germanium-I, F interstitial defect next to substitutional In, at the measured lattice, charge 0, atom: Ge with 1 F at 1.85 Å and 3 Ge at 2.42 to 2.43 Å, 1.8 Å from the defect; r2SCAN meta-GGA; net Bader charge on Ge in the ground state: 0.45 e; change in Ge Bader charge relative to the perfect crystal: 0.45 e
Ti2AlC (P63/mmc, #194), Ge interstitial defect; r2SCAN meta-GGA; partial charge on germanium from Bader analysis: -2.36 e; local magnetic moment on Ge: 0 Bohr magnetons; relaxation volume: 9.8 Å³; minimum Ge-Al distance: 2.39 Å; minimum Ge-Ti distance: 2.83 Å
tungsten carbide (WC) (P-6m2, #187), Ge diffusing by the vacancy mechanism, C-site substitutional–vacancy pair, vacancy also on the C site; r2SCAN meta-GGA; QB(Ge, TS) from Bader charge analysis: -0.21 e; Ge magnetic moment at the saddle point: 0 Bohr magnetons; V_rel (saddle point): 12.0 Å³; shortest Ge-C interatomic distance at the saddle point: 2.00 Å; shortest Ge-W interatomic distance at the saddle point: 2.30 Å
hafnium nitride (HfN) (Fm-3m, #225), Ge substituting for Hf; r2SCAN meta-GGA; partial charge on germanium from Bader analysis: 1.08 e; local magnetic moment on Ge: 0 Bohr magnetons; relaxation volume: 2.5 Å³; minimum Ge-N distance: 2.29 Å
m-zirconia, Nb substituting for Zr next to Ge substituting for Zr, charge -1, atom: Ge with 3 O at 1.94 to 2.03 Å, part of the defect; r2SCAN meta-GGA; net Bader charge on Ge in the ground state: 1.43 e
zirconium diboride (ZrB2) (P6/mmm, #191), Ge substituting for Zr; r2SCAN meta-GGA; partial charge on germanium from Bader analysis: 0.57 e; local magnetic moment on Ge: 0 Bohr magnetons; relaxation volume: 0.3 Å³; minimum Ge-B distance: 2.57 Å; minimum Ge-Zr distance: 3.13 Å
Nb4N3 (I4/mmm), Ge on N's site, the lowest of the inequivalent sites; r2SCAN meta-GGA; partial charge on germanium from Bader analysis: -1.29 e; local magnetic moment on Ge: 0 Bohr magnetons; relaxation volume: 14.2 Å³; minimum Ge-Nb distance: 2.41 Å; minimum Ge-N distance: 3.10 Å
rhenium (Re) (P63/mmc, #194), Ge diffusing by the vacancy mechanism, Re-site substitutional–vacancy pair, vacancy also on the Re site; r2SCAN meta-GGA; QB(Ge, TS) from Bader charge analysis: -0.16 e; Ge magnetic moment at the saddle point: 0 Bohr magnetons; V_rel (saddle point): -3.5 Å³; shortest Ge-Re interatomic distance at the saddle point: 2.59 Å